Simulation summary

With PBEsol on HSE06 geometries, we obtain for the C_Si-Kᵢ associate in quartz (silica) [P3₂21] (charge 0, spin 1/2, about C1 symmetry, nucleus: K with 7 O at 2.35 to 2.80 Å and 1 C at 3.04 Å, part of the defect, 3.04 Å from the atom with the most spin) (remark: the isotropic part lacks core polarization) a ³⁹K isotropic hyperfine coupling constant A_iso of 4.86 MHz and a b for ³⁹K (A∥ = a + 2b) of 0.28 MHz.